B segregant at the Ti-terminated Cu(111)/TiN(111) coincidence interface, one solute atom per 0.66 nm², matched at 4:3 surface cells, rotated by 30°, TiN strained by -2.4% and -2.4%
functional: RPBE
remark: the same calculation in r2SCAN missed its lab check; an idealized interface, with no sites tried inside the TiN; the conductor would break within itself first
ΔW_sep per solute atom (Rice-Wang), solute on the Cu fracture surface, negative for embrittlement: 1.03 eV

diamond cubic Si (Fd-3m), interstitial Cu, neutral, 1 unpaired electron, 1e20 defects/cm³
functional: HSE06 (partly with r2SCAN force constants) + T-matrix and Boltzmann transport
remark: the same calculation in r2SCAN missed its lab check; leaves out scattering by the defect's spin or reorientation
⟨τph-def⁻¹⟩ at 1 THz (IFC perturbation only): 0.033 ns⁻¹
⟨τph-def⁻¹⟩ at 1.5 THz (IFC perturbation only): 0.18 ns⁻¹
⟨τph-def⁻¹⟩ at 2 THz (IFC perturbation only): 0.71 ns⁻¹
⟨τph-def⁻¹⟩ at 3 THz (IFC perturbation only): 16 ns⁻¹
⟨τph-def⁻¹⟩ at 4 THz (IFC perturbation only): 59 ns⁻¹
⟨τph-def⁻¹⟩ at 6 THz (IFC perturbation only): 19 ns⁻¹

Ru (P63/mmc), ordered alloy with Si on 1 of 16 Ru sites, neutral Ru15Si cell of symmetry P-6m2, in tension along [0001], other stresses relaxed
functional: DFT (PBEsol)
remark: not checked against measurements; earlier instabilities weren't tested; the pure host has one before its peak
ideal tensile strength (ITS, first local maximum in true stress): 38.3 GPa
engineering strain corresponding to the ideal tensile strength: 11.2 %
relative change in theoretical tensile strength σth vs. the pure host: -19.7 %

shorted MIM capacitor with a wurtzite Al0.67Sc0.33N(0001) dielectric and Mo(110) electrodes, 8 cation planes thick, ordered alloy with zigzag chains of the rarer cation, bcc Mo strained to fit the film, abrupt single-domain model, with 1/3 H added for each outermost cation at its top interface, at the top electrode
functional: PBEsol with a finer k-mesh on r2SCAN+rVV10 geometries
remark: the same calculation in r2SCAN+rVV10 missed its lab check; includes any change in the interface's bonding
ΔφBn on switching P from pointing toward the electrode to pointing away from it: -0.28 eV

reaction MoH2Cp2* → MoH2(Cp)* + (Cp)* on Mo(321) precovered with 1.8 (Cp) per nm², 1.67 nm² cell
functional: harmonic transition-state theory on RPBE//rev-vdW-DF2
remark: an adsorbate's ring lies on the surface, and has nearly left its metal; an adsorbed state may be short-lived; it may split as it lands; the barrier may be far too high, as the path may not begin at the reactant's lowest pose; may be too fast, as any rise to the separated fragments isn't counted
200 °C forward rate constant, log10(k/s⁻¹): 7.8
300 °C forward rate constant, log10(k/s⁻¹): 8.6
400 °C forward rate constant, log10(k/s⁻¹): 9.2

the aqueous cleavage of the W-N bond of WO2(OH)-NHWO2OH (a cluster model of the oxidised surface of a nitride of W) by F⁻, 3 further explicit waters, etchant at 1 mol/L, a path on which the metal first binds the new group
functional: PBE0-D3(BJ)/SMD//B3LYP-D4
remark: this method missed its lab check; the change with temperature is unreliable; the metal has fewer neighbors than in many solids, so may react far more easily than its film; the metal may hold too few waters; ωB97M-V's barriers on metals are below measured ones; forms with a further bridge, which can be much lower, were left out
log10(k_Eyring/s⁻¹) per bond at 80 °C with 1 mol/L etchant: 10.5

additional O atom in a-Mo36Si18N46, in one cell, at the highest saddle of the easiest endless path, with nearby atoms Si 1.77, Mo 2.04, Mo 2.14, Mo 2.37, Mo 2.51, Mo 2.61 Å away, without zero-point energy
functional: RPBE on rescaled r2SCAN geometries
remark: not checked against measurements; for H in metallic glasses such barriers are mostly above the measured ones; a learned potential made the glass
overall activation barrier per atom for permeation from triplet O2 in the gas phase: 0.36 eV

β-phase Ga2O3 (010) facet with a hydroxyl layer of 5.8 terminally bound and 5.8 bridge-bonded OH per nm², surface O atom (bonded to 2 Ga, and to Ga of the adsorbate; 1.8 Å below the adsorbate-free surface's top heavy atom) beside the adsorbed product of the step O-GaMe2* + O3 → O-GaMe(OOOMe)* (earlier: GaMe3 binds at O-H and loses Me as CH4), coverage 0.73 per nm²
functional: r2SCAN ΔSCF on r2SCAN+rVV10 geometries
remark: its lab check passed, but had no case like this; the product may have lower forms
O 1s core ionization energy (relative to the vacuum level of the surface with no adsorbate, calibrated using one experimental peak): 536.18 eV
O 1s binding energy shift relative to the substrate peak: 0.44 eV
initial-state contribution to the substrate-referenced oxygen 1s binding-energy shift: 0.37 eV
relaxation contribution to the O 1s chemical shift with respect to the substrate peak: 0.07 eV

Zr adatom on free-standing 1L 1H-TaS2 with one top-face S atom exchanged for O, at the transition state for passing through
functional: rev-vdW-DF2
z (mid-plane of the sheet = 0): 1.89 Å
Bader effective charge of Zr, positive for electron loss: 2.01 e
Hirshfeld magnetic moment of Zr: 0.00 μB
net magnetic moment (spin): 0.0 μB
shortest Zr-O distance: 1.96 Å
shortest Zr-S distance: 2.49 Å

In-Ga-O in the amorphous phase (In:Ga at. ratio 1:2), O atom (bonded to 1 In and 2 Ga; 3.48 Å from the defect) at an O vacancy (charge +2; the missing O was bonded to 2 In and 1 Ga; nearest metals In at 1.6 Å, Ga at 2.6 Å, In at 2.6 Å, Ga at 3.1 Å and Ga at 3.6 Å)
functional: HSE06 on r2SCAN geometries
remark: such values missed their lab check; a learned potential made the glass; includes a lasting rearrangement of the glass
C_Q(¹⁷O): 5.54 MHz

β-Si3N4 (P63/m), Mg on Si's site next to P on Si's site, charge 0, spin 1/2, about C1 symmetry, nucleus: N with 3 Si at 1.74 to 1.77 Å, 2.81 Å from the atom with the most spin
functional: PBEsol on HSE06 geometries
a_iso(¹⁴N): 4.96 MHz
dipolar hyperfine coupling T of ¹⁴N (A∥ = A_iso + 2T): 6.41 MHz
quadrupolar coupling constant CQ for nitrogen-14: -1.12 MHz
N↑ − N↓ in the atom's Voronoi cell: 0.122 electrons

gallium nitride (GaN), B_Ga defect, charge +1, C3v symmetry, local vibrational mode: the 2nd highest of 6, mostly of atoms other than the defect's B
functional: r2SCAN meta-GGA
harmonic vibrational wavenumber: 801 cm⁻¹

cubic Fe (Im-3m, no. 229), migration of the boron interstitial, ferromagnetic, under 1 bar each of B2H6 and H2, as if the solution stayed dilute and no compound formed
functional: r2SCAN + harmonic transition-state theory on rescaled RPBE geometries and vibrations
remark: the same calculation in RPBE missed its lab check on diffusivities; this functional tends to overestimate metals' moments; beyond the dilute limit, so only a formal value
log₁₀[Φ/(atoms m⁻¹ s⁻¹)] at 400 °C: 17.6
log₁₀[Φ/(atoms m⁻¹ s⁻¹)] at 800 °C: 21.5

polar orthorhombic HfO2 (Pca21, no. 29), C_O-Sc_Hf complex, charge +2, at a 3-fold site of O, C1 symmetry, local vibrational mode: the 2nd highest of 2, an asymmetric O-C-O stretch
functional: RPBE at r2SCAN's lattice
remark: its lab check passed, but had no case like this
harmonic vibrational wavenumber: 881 cm⁻¹

polar orthorhombic (Pca21) HfO2 with Eu on 18.8% of the cation sites and compensating vacancies on 4.69% of the O sites, stress-free, one quasi-random Hf26Eu6O61 cell
functional: HSE06 hybrid DFT
remark: not checked against measurements; the polar phase is strongly distorted; a more distorted form of the stress-free polar phase is lower
bulk modulus (Voigt–Reuss–Hill average): 191 GPa
shear modulus G (VRH): 81 GPa

perovskite BaTiO3 with 2 K for Ba and 1 O vacancy in 8 formula units, lowest arrangement found, stress-free, space group Cm, pseudocubic axes a ≤ b ≤ c
functional: DFT (PBEsol)
remark: not checked against measurements; includes local shifts around the defects
mean polar displacement Δ_Ti along a: 0.093 Å
mean Ti polar displacement ⟨ub⟩: 0.093 Å
average polar shift of Ti in the c direction: 0.111 Å